DFT results

[DFT (PBE)] Ti3VO8 (P2/m): V/N = 10.5 A^3/atom
[r2SCAN meta-GGA] In2GaP2As (Imm2): V/N = 24.7 A^3/atom